DFT results

B2 ScMg; DFT (r2SCAN); mean on site force constant (Sc): 69 N/m; mean on site force constant (Mg): 69 N/m
iron cobalt germanide (Fe2Co3Ge) in P-3m1; DFT (r2SCAN); mean on site force constant (Fe): 184 N/m; mean on site force constant (Co): 177 N/m; mean on site force constant (Ge): 168 N/m
magnesium nickel fluoride (MgNiF4) in I4_1md; r2SCAN+U; mean on site force constant (Mg): 194 N/m; mean on site force constant (Ni): 242 N/m; mean on site force constant (F): 131 N/m
Ge4 S3 Se1 in P-1; r2SCAN+rVV10; mean on site force constant (Ge): 99 N/m; mean on site force constant (Se): 110 N/m; mean on site force constant (S): 108 N/m
LiCrS2 in P-3m1; DFT (r2SCAN); mean on site force constant (Li): 28 N/m; mean on site force constant (Cr): 192 N/m; mean on site force constant (S): 138 N/m
Ba4InTaO8 in Cmmm; DFT (r2SCAN); mean on site force constant (Ba): 103 N/m; mean on site force constant (In): 273 N/m; mean on site force constant (Ta): 482 N/m; mean on site force constant (O): 148 N/m
pyrochlore Y2Hf2O7 in Fd-3m; DFT (r2SCAN); mean on site force constant (Y): 160 N/m; mean on site force constant (Hf): 379 N/m; mean on site force constant (O): 201 N/m
La2SiO5 in P21/c; DFT (r2SCAN); mean on site force constant (La): 195 N/m; mean on site force constant (Si): 728 N/m; mean on site force constant (O): 231 N/m